DFT results

MACE-MPA-0+D3(BJ) (machine-learned potential) gives akimotoite (MgSiO3) (R-3) a ΔE relative to C2/m of -141.5 meV/atom.
revPBE gives NbTi3O8 (niobium titanium oxide) (P2/m, monoclinic) a ΔE relative to C2/m of -1.51 meV/atom.
MACE-MPA-0 (machine-learned potential) gives ZrTiN2 (P4/mmm) a ΔE relative to C2/m of 19.79 meV/atom.
PBEsol gives Ta2O5 (Pmmn) a ΔE relative to C2/m of -132.0 meV/atom.
PBEsol+U predicts that fluorite TiO2 (Fm-3m) (remark: doubtful: it includes the strain energy of another functional's geometry) has a ΔE relative to C2/m of 190.0 meV/atom.
r2SCAN gives B2 TiCu (Pm-3m) (remark: doubtful: it includes the strain energy of another functional's geometry) a ΔE relative to C2/m of -111.7 meV/atom.
PBE predicts that 6H-SiC (P63mc) (started as P63mc) (remark: doubtful: it includes the strain energy of another functional's geometry) has a ΔE relative to C2/m of -715.6 meV/atom.
PBEsol predicts that trigonal lithium niobate (started as R3c) has a ΔE relative to C2/m of -49.48 meV/atom.
SevenNet-0 (machine-learned potential) predicts that Y2Si2O7 (P21/m) has a ΔE relative to C2/m of 3.30 meV/atom.
rev-vdW-DF2 predicts that trigonal selenium (P3_221, trigonal) has a ΔE relative to C2/m of -126.3 meV/atom.
r2SCAN gives PdNi (Pm-3m) (remark: doubtful: it includes the strain energy of another functional's geometry) a ΔE relative to C2/m of 47.36 meV/atom.
r2SCAN gives beta-tin Si (I41/amd) (remark: doubtful: it includes the strain energy of another functional's geometry) a ΔE relative to C2/m of 324.5 meV/atom.
PBEsol gives L10 NiFe (P4/mmm, tetragonal) (remark: doubtful: it includes the strain energy of another functional's geometry) a ΔE relative to C2/m of -59.05 meV/atom.
optB88-vdW predicts that the Ir-Cu compound IrCu (R-3m, rhombohedral) (remark: doubtful: it includes the strain energy of another functional's geometry) has a ΔE relative to C2/m of -330.8 meV/atom.
BLYP gives Ga2O3 (R3m) (remark: doubtful: it includes the strain energy of another functional's geometry) a ΔE relative to C2/m of 80.65 meV/atom.
AM05 predicts that rutile hafnia (remark: doubtful: it includes the strain energy of another functional's geometry) has a ΔE relative to C2/m of -18.50 meV/atom.